LAK on r2SCAN geometries run on InGaZnO4 with an amorphous structure, O atom (bonded to 3 In at 2.06 to 2.13 Å), defect-free quenched configuration #4 (remark: such values missed their lab check; a learned potential made the glass) finished: quadrupole coupling C_Q of ¹⁷O = 4.27 MHz
r2SCAN with semicore states run on non-crystalline In–Ga–Zn oxide with [In]:[Ga]:[Zn] = 5:1:6, O atom (bonded to 4 In at 2.13 to 2.55 Å), defect-free quenched configuration #3 (remark: such values missed their lab check; a learned potential made the glass) finished: quadrupole coupling C_Q of ¹⁷O = 2.73 MHz
LAK on r2SCAN geometries run on In-Ga-O in the amorphous phase (In:Ga at. ratio 1:5), O atom (neighbours Ga at 1.86 Å (which has 4 O), Ga at 1.88 Å (4 O), Ga at 1.96 Å (3 O); 2.9 Å from the defect) at an O vacancy (charge 0; the missing O was bonded to 3 Ga; nearest metals Ga at 1.4 Å, Ga at 1.5 Å, Ga at 2.3 Å, Ga at 2.7 Å and Ga at 3.4 Å) (remark: such values missed their lab check; a learned potential made the glass; includes a lasting rearrangement of the glass) finished: quadrupole coupling C_Q of ¹⁷O = 6.03 MHz, field-gradient asymmetry η = 0.28
HSE06 on r2SCAN geometries run on non-crystalline In–Ga–Zn oxide with [In]:[Ga]:[Zn] = 2:1:2, O atom (bonded to 1 In, 1 Ga and 1 Zn at 1.83 to 2.11 Å), defect-free quenched configuration #1 (remark: such values missed their lab check; a learned potential made the glass) finished: quadrupole coupling C_Q of ¹⁷O = 5.23 MHz
LAK on r2SCAN geometries run on In-Zn-O in the amorphous phase (In:Zn at. ratio 1:1), O atom (bonded to 3 In and 1 Zn; to 2 In and 1 Zn without the defect; 2.98 Å from the defect) at interstitial H (charge +1; as a hydroxyl; nearest metals In at 2.6 Å, In at 2.6 Å, In at 2.7 Å, In at 2.8 Å and In at 2.8 Å) (remark: such values missed their lab check; a learned potential made the glass; includes a lasting rearrangement of the glass) finished: quadrupole coupling C_Q of ¹⁷O = 1.71 MHz
HSE06 on r2SCAN geometries run on non-crystalline In–Ga–Zn oxide with [In]:[Ga]:[Zn] = 4:1:1, O atom (bonded to 2 In and 2 Ga; 2.77 Å from the defect) at an O vacancy holding one H (charge -1; as H on metal; the missing O was bonded to 3 In and 1 Zn; nearest metals Ga at 1.7 Å, In at 1.7 Å, In at 2.5 Å, In at 2.9 Å and Zn at 3.2 Å) (remark: such values missed their lab check; a learned potential made the glass; metals trap two of the electrons, and in HSE06 such forms are almost never as stable as charge +1) finished: quadrupole coupling C_Q of ¹⁷O = 2.95 MHz
r2SCAN meta-GGA run on In2O3 with an amorphous structure, O atom (bonded to 4 In at 2.18 to 2.31 Å), defect-free quenched configuration #3 (remark: such values missed their lab check; a learned potential made the glass) finished: quadrupole coupling C_Q of ¹⁷O = -1.86 MHz, field-gradient asymmetry η = 0.60
r2SCAN meta-GGA run on Ga-Zn-O in the amorphous phase (Ga:Zn at. ratio 1:5), O atom (bonded to 4 Zn; 2.77 Å from the defect) at interstitial H (charge -1; as H on metal; nearest metals Zn at 1.6 Å, Zn at 1.7 Å, Zn at 3.2 Å, Zn at 3.2 Å and Zn at 3.2 Å) (remark: such values missed their lab check; a learned potential made the glass; usually not the lowest form at this charge) finished: quadrupole coupling C_Q of ¹⁷O = 1.77 MHz, field-gradient asymmetry η = 0.45
r2SCAN meta-GGA run on non-crystalline In–Ga–Zn oxide with [In]:[Ga]:[Zn] = 2:1:1, O atom (bonded to 3 In at 2.07 to 2.20 Å), defect-free quenched configuration #5 (remark: such values missed their lab check; a learned potential made the glass) finished: quadrupole coupling C_Q of ¹⁷O = 4.13 MHz, field-gradient asymmetry η = 0.25
LAK on r2SCAN geometries run on Ga2O3 with an amorphous structure, O atom (bonded to 3 Ga; 2.55 Å from the defect) at interstitial H (charge +1; as a hydroxyl; nearest metals Ga at 2.4 Å, Ga at 2.6 Å, Ga at 2.6 Å, Ga at 3.1 Å and Ga at 3.4 Å) (remark: such values missed their lab check; a learned potential made the glass; includes a lasting rearrangement of the glass) finished: quadrupole coupling C_Q of ¹⁷O = 4.71 MHz
LAK on r2SCAN geometries run on non-crystalline In–Ga–Zn oxide with [In]:[Ga]:[Zn] = 2:2:1, O atom (bonded to 4 In; 3.94 Å from the defect) at interstitial H (charge -1; as a hydroxyl; nearest metals Zn at 2.6 Å, In at 2.7 Å, In at 2.8 Å, In at 3.0 Å and Ga at 3.2 Å) (remark: such values missed their lab check; a learned potential made the glass; metals trap two of the electrons, and in HSE06 such forms are almost never as stable as charge +1; includes a lasting rearrangement of the glass) finished: quadrupole coupling C_Q of ¹⁷O = -3.02 MHz
LAK on r2SCAN geometries run on non-crystalline In–Ga–Zn oxide with [In]:[Ga]:[Zn] = 3:1:2, O atom (bonded to 3 In and 1 Zn; 2.78 Å from the defect) at interstitial H (charge -1; as H on metal; nearest metals In at 1.8 Å, Zn at 1.8 Å, In at 2.8 Å, Zn at 2.8 Å and Zn at 3.0 Å) (remark: such values missed their lab check; a learned potential made the glass; usually not the lowest form at this charge; includes a lasting rearrangement of the glass) finished: quadrupole coupling C_Q of ¹⁷O = 3.33 MHz
HSE06 on r2SCAN geometries run on Ga-Zn-O in the amorphous phase (Ga:Zn at. ratio 2:1), O atom (bonded to 2 Ga and 1 Zn at 1.80 to 2.02 Å), defect-free quenched configuration #2 (remark: such values missed their lab check; a learned potential made the glass) finished: quadrupole coupling C_Q of ¹⁷O = -5.05 MHz
r2SCAN with semicore states run on In-Zn-O in the amorphous phase (In:Zn at. ratio 1:5), O atom (bonded to 1 In and 3 Zn at 1.97 to 2.15 Å), defect-free quenched configuration #1 (remark: such values missed their lab check; a learned potential made the glass) finished: quadrupole coupling C_Q of ¹⁷O = 2.22 MHz
r2SCAN meta-GGA run on amorphous Ga-Zn oxide (Ga:Zn = 1:2), O atom (bonded to 1 Ga and 3 Zn; 3.70 Å from the defect) at an O vacancy (charge +2; the missing O was bonded to 1 Ga and 2 Zn; nearest metals Zn at 2.1 Å, Ga at 2.5 Å, Zn at 2.5 Å, Ga at 2.6 Å and Ga at 3.7 Å) (remark: such values missed their lab check; a learned potential made the glass; the sign means little, as η is near 1) finished: quadrupole coupling C_Q of ¹⁷O = -2.14 MHz, field-gradient asymmetry η = 0.91
LAK on r2SCAN geometries run on amorphous In-Ga oxide (In:Ga = 1:1), O atom (bonded to 2 In and 1 Ga; 3.97 Å from the defect) at an O vacancy holding two H (charge +2; as one H on metal and a hydroxyl; the missing O was bonded to 2 In and 1 Ga; nearest metals Ga at 1.9 Å, In at 2.3 Å, In at 2.3 Å, Ga at 3.6 Å and In at 3.7 Å) (remark: such values missed their lab check; a learned potential made the glass) finished: quadrupole coupling C_Q of ¹⁷O = 4.29 MHz
LAK on r2SCAN geometries run on In-Zn-O in the amorphous phase (In:Zn at. ratio 1:3), O atom (bonded to 2 In and 2 Zn at 1.95 to 2.22 Å), defect-free quenched configuration #4 (remark: such values missed their lab check; a learned potential made the glass; the sign means little, as η is near 1) finished: quadrupole coupling C_Q of ¹⁷O = -1.72 MHz
r2SCAN with semicore states run on amorphous In-Ga oxide (In:Ga = 1:2), O atom (bonded to 2 In and 1 Ga at 1.86 to 2.21 Å), defect-free, quenched sample 2 (remark: such values missed their lab check; a learned potential made the glass; the sign means little, as η is near 1) finished: quadrupole coupling C_Q of ¹⁷O = 5.94 MHz
HSE06 on r2SCAN geometries run on In-Zn-O in the amorphous phase (In:Zn at. ratio 5:1), O atom (bonded to 3 In; 3.50 Å from the defect) at an O vacancy (charge 0; the missing O was bonded to 3 In and 1 Zn; nearest metals In at 1.8 Å, Zn at 2.4 Å, In at 2.6 Å, In at 2.7 Å and In at 3.0 Å) (remark: such values missed their lab check; a learned potential made the glass; it may ionize in a larger cell) finished: quadrupole coupling C_Q of ¹⁷O = 4.00 MHz
r2SCAN meta-GGA run on amorphous In-Ga-Zn oxide (In:Ga:Zn = 5:1:3), O atom (bonded to 1 In, 1 Ga and 1 Zn; 3.71 Å from the defect) at interstitial H (charge -1; as a hydroxyl; nearest metals Ga at 2.4 Å, Ga at 2.5 Å, In at 2.6 Å, Zn at 3.0 Å and In at 3.1 Å) (remark: such values missed their lab check; a learned potential made the glass; it may ionize in a larger cell; metals trap two of the electrons, and in HSE06 such forms are almost never as stable as charge +1; includes a lasting rearrangement of the glass) finished: quadrupole coupling C_Q of ¹⁷O = 4.25 MHz, field-gradient asymmetry η = 0.39
r2SCAN meta-GGA run on In-Zn-O in the amorphous phase (In:Zn at. ratio 2:1), O atom (bonded to 1 In and 2 Zn; to 2 In and 2 Zn without the defect; 3.34 Å from the defect) at an O vacancy (charge +2; the missing O was bonded to 3 In; nearest metals In at 2.2 Å, In at 2.4 Å, In at 2.6 Å, In at 3.2 Å and Zn at 3.3 Å) (remark: such values missed their lab check; a learned potential made the glass) finished: quadrupole coupling C_Q of ¹⁷O = 4.27 MHz, field-gradient asymmetry η = 0.54
r2SCAN meta-GGA run on non-crystalline In–Ga–Zn oxide with [In]:[Ga]:[Zn] = 2:3:1, O atom (bonded to 2 Ga and 1 Zn; 3.96 Å from the defect) at an O vacancy (charge 0; the missing O was bonded to 2 In and 1 Ga; nearest metals In at 2.2 Å, In at 2.3 Å, Ga at 2.9 Å, In at 3.0 Å and Zn at 3.4 Å) (remark: such values missed their lab check; a learned potential made the glass; it may ionize in a larger cell) finished: quadrupole coupling C_Q of ¹⁷O = 6.21 MHz, field-gradient asymmetry η = 0.29
LAK on r2SCAN geometries run on non-crystalline In–Ga–Zn oxide with [In]:[Ga]:[Zn] = 1:1:2, O atom (bonded to 1 In and 2 Ga; 3.38 Å from the defect) at interstitial H (charge +1; as a hydroxyl; nearest metals Ga at 2.3 Å, Zn at 2.4 Å, Ga at 2.7 Å, Zn at 2.9 Å and Ga at 3.6 Å) (remark: such values missed their lab check; a learned potential made the glass) finished: quadrupole coupling C_Q of ¹⁷O = 5.43 MHz
HSE06 on r2SCAN geometries run on amorphous In-Ga-Zn oxide (In:Ga:Zn = 3:1:1), O atom (bonded to 3 In and 1 Zn; 3.40 Å from the defect) at an O vacancy holding one H (charge -1; as H on metal; the missing O was bonded to 2 In and 2 Zn; nearest metals Ga at 1.6 Å, In at 1.6 Å, Zn at 2.1 Å, Ga at 3.2 Å and Zn at 3.4 Å) (remark: such values missed their lab check; a learned potential made the glass; it may ionize in a larger cell; metals trap two of the electrons, and in HSE06 such forms are almost never as stable as charge +1) finished: quadrupole coupling C_Q of ¹⁷O = -1.89 MHz
HSE06 on r2SCAN geometries run on amorphous In-Ga-Zn oxide (In:Ga:Zn = 1:4:1), O atom (bonded to 3 Ga; 2.50 Å from the defect) at an O vacancy holding one H (charge -1; as H on metal; the missing O was bonded to 1 In and 2 Ga; nearest metals Ga at 1.7 Å, In at 1.8 Å, Ga at 2.3 Å, Ga at 3.2 Å and Ga at 3.3 Å) (remark: such values missed their lab check; a learned potential made the glass; metals trap two of the electrons, and in HSE06 such forms are almost never as stable as charge +1) finished: quadrupole coupling C_Q of ¹⁷O = 6.07 MHz
LAK on r2SCAN geometries run on amorphous In-Ga-Zn oxide (In:Ga:Zn = 10:1:1), O atom (bonded to 3 In and 1 Zn; 2.78 Å from the defect) at an O vacancy (charge +2; the missing O was bonded to 3 In and 1 Zn; nearest metals Zn at 2.1 Å, In at 2.2 Å, In at 2.3 Å, In at 2.3 Å and Ga at 3.4 Å) (remark: such values missed their lab check; a learned potential made the glass) finished: quadrupole coupling C_Q of ¹⁷O = 3.22 MHz
LAK on r2SCAN geometries run on non-crystalline In–Ga–Zn oxide with [In]:[Ga]:[Zn] = 4:2:3, O atom (bonded to 1 Ga and 3 Zn; 3.26 Å from the defect) at an O vacancy (charge 0; the missing O was bonded to 1 In, 1 Ga and 2 Zn; nearest metals Ga at 1.7 Å, Zn at 1.9 Å, Zn at 2.0 Å, In at 2.9 Å and Ga at 3.2 Å) (remark: such values missed their lab check; a learned potential made the glass) finished: quadrupole coupling C_Q of ¹⁷O = 2.31 MHz